First-principles data

crystal	symmetry	theory	remark	energy of mixing ΔE_mix (reference states: MnSn2 and MnPb2, both in space group I4/mcm) [meV/atom]
Mn2SnPb3	Fmm2	r²SCAN	doubtful: it includes the strain energy of another functional's geometry	27.03